First-principles data

| Compound | Space group | measured | Functional | Result |
|---|---|---|---|---|
| monoclinic thallium antimony disulfide (TlSbS<sub>2</sub>) | P2<sub>1</sub>/c | TlSbS2 (weissbergite, P-1): density = 5.79 g/cm³ | r2SCAN+rVV10 | volumetric mass density 6.22 g cm⁻³; E<sub>compound</sub> − E<sub>competing</sub> phases 11 meV/atom; cohesive energy 3.23 eV atom⁻¹ |
| orthorhombic BeB<sub>2</sub>C<sub>2</sub> | Pmc2<sub>1</sub> | - | r2SCAN | volumetric mass density 2.29 g cm⁻³; cohesive energy 6.42 eV atom⁻¹ |